[r2SCAN+rVV10] RhBO3 (R-3c, #167): volume per atom = 8.9 Å³ per atom
[r2SCAN+rVV10] In5As3S3 (Pmm2): volume per atom = 28.0 Å³ per atom
[r2SCAN+rVV10] GaAlS3 (Cc): volume per atom = 21.4 Å³ per atom
[r²SCAN] ZrWMo (Imma, #74): volume per atom = 18.4 Å³ per atom
[r²SCAN] Pd5Ag2Sb (I4/mmm, #139): volume per atom = 16.1 Å³ per atom
[r²SCAN] TiSnO4 (Cmmm): volume per atom = 11.2 Å³ per atom
[PBE0] RaBaDy4O8 (Pmc21, #26): volume per atom = 15.8 Å³ per atom
[r²SCAN] Rh3Zn4 (R-3, #148): volume per atom = 13.4 Å³ per atom